Computed values

Ti₂AsTe₂ (No. 166) by r2SCAN+rVV10 => average volume per atom 23 Å³ per atom
RaThCl₆ (No. 43) by DFT (PBE) => average volume per atom 49 Å³ per atom